At the GLLB-SC level, ZrMoWO<sub>8</sub> [Cm] (uniaxially strained by +1.5% along [010]) shows a calculated E<sub>g</sub> (direct) of 5.083 eV. According to MS0, C<sub>9</sub>H<sub>8</sub>BrNO<sub>2</sub> [P-1] (at 6 gigapascals) has a calculated E<sub>g</sub> (direct) of 1.759 eV. At the HSE06+D3(BJ) level, ZnAs2F12 [P-1] (at 4.5 GPa) shows a calculated E<sub>g</sub> (direct) of 7.138 eV. According to HSE06 hybrid DFT, BaCaZnS<sub>3</sub> [Cmcm] has a calculated E<sub>g</sub> (direct) of 3.323 eV. At the r2SCAN+D3(BJ) level, sulfuric anhydride (SO<sub>3</sub>) [P-42<sub>1</sub>c] shows a calculated E<sub>g</sub> (direct) of 6.221 eV. According to DFT (PBEsol), ScZn3AlO6 [R3m] has a calculated E<sub>g</sub> (direct) of 2.041 eV. According to HSE12s+SOC, C<sub>4</sub>H<sub>4</sub>GaI<sub>3</sub>N<sub>2</sub> [P-1] (+1.6% biaxial strain parallel to (001)) has a calculated E<sub>g</sub> (direct) of 3.212 eV. At the HSE06 hybrid DFT level, MgCd<sub>2</sub>Zn<sub>4</sub>Te<sub>7</sub> [R3m] (+1.5% biaxial strain parallel to (0001)) shows a calculated E<sub>g</sub> (direct) of 1.744 eV.